compound & space group & system & theory & remark & result \\
\hline
B4N3As & P-6m2 & in the unit cell of B4N3P & PBE0 & - & calculated band-gap energy 1.2 eV \\
Mo2SeTe3 & Pm & biaxially strained by -1% in the (001) plane & r2SCAN+D3(BJ) & - & volume 24 Å3/atom \\
D022 Pd3V & - & biaxially strained by +1.2% in the (001) plane & DFT (PBEsol) & - & out-of-plane strain ε⊥ for the (001) orientation -1.356 % \\
ReZrS2Se2 & P-6m2 & - & DFT (PBEsol) & doubtful: it includes the strain energy of another functional's geometry & E_form -0.7 eV/atom \\
Hf8O13 & R-3 & biaxially strained by -1.6% in the (10-10) plane & PET-MAD-S 1.6+D3(BJ) (machine-learned potential) & - & E_strained − E_unstrained 4.728 meV/atom; average in-plane stress (σxx + σyy)/2 (tensile > 0) -3.434 GPa \\
Co2Ni2GeSi3 & Pm & - & PET-OMat-S (machine-learned potential) & - & E_form -0.4 eV/atom \\
Nb5TaN6 & P-62m & biaxially strained by -0.8% in the (0001) plane & revPBE & - & volume 11 Å3/atom \\
Pb4SSe2Te & R3m & biaxially strained by +1% in the (0001) plane & LAK & - & calculated band-gap energy 1.1 eV \\